Simulation summary

r2SCAN, from the optical spectrum run on BaSr₂Hf₆N₉ (P6₃/mmc) finished: free-carrier plasma frequency ωp = 4.81 eV
hybrid DFT (HSE06) run on MgCdGe₂P₄ (I4̄) finished: calculated smallest direct band-gap energy Eg,dir = 2.18 eV
DFT (r2SCAN) run on GaMoO2 (P2/c) finished: mean atomic volume = 11.5 Å3/atom
DFT (r2SCAN) run on Rb₂Si₄O₉ (C2/m) finished: bulk modulus B = 29 GPa
DFT (r2SCAN) run on ZnSb₂ (P4₁2₁2) finished: mean atomic volume = 31.2 Å3/atom
r2SCAN+rVV10 run on LaOsGe₃(111) surface (I4mm) finished: specific surface energy = 1.58 J m-2
r2SCAN+rVV10 run on MgGaAsTe (Pca2₁) finished: ε(0) = 10.3
DFT (r2SCAN) run on Ir₃Ge₂ (P3̄m1) finished: calculated Eg = 0.00 eV